Simulation summary

| compound | case | theory | remark | result |
|---|---|---|---|---|
| amorphous oxide with a metal composition of In:Ga:Zn = 1:3:6 | 84 O atoms, quenched sample no. 7, free of defects | r²SCAN | not checked against measurements; a learned potential made the glass | mean initial-state O 1s binding-energy shift (of the 14 bonded to 2 Ga and 1 Zn, relative to the mean of all) 0.16 eV; mean initial-state O 1s binding-energy shift (of the 3 bonded to 3 Ga, relative to the mean of all) 0.43 eV; mean initial-state O 1s binding-energy shift (of the 12 bonded to 1 Ga and 2 Zn, relative to the mean of all) -0.16 eV; mean initial-state O 1s binding-energy shift (of the 15 bonded to 1 Ga and 3 Zn, relative to the mean of all) 0.21 eV; mean initial-state O 1s binding-energy shift (of the 12 bonded to 1 In, 1 Ga and 1 Zn, relative to the mean of all) -0.18 eV; mean initial-state O 1s binding-energy shift (of the 5 bonded to 1 In, 1 Ga and 2 Zn, relative to the mean of all) 0.20 eV |
| a-InZnO (In:Zn = 1:1) | 11 O atoms (those within 4 Å of the defect) at an O vacancy (charge +2; the missing O was bonded to 3 In and 1 Zn; nearest metals In at 2.0 Å, Zn at 2.2 Å, In at 2.4 Å, In at 2.5 Å and In at 3.5 Å) | r²SCAN | not checked against measurements; a learned potential made the glass; without the cell's charged background, about 0.2 eV higher per unit of positive charge | mean initial-state O 1s binding-energy shift (relative to the same atoms without the defect) 0.05 eV |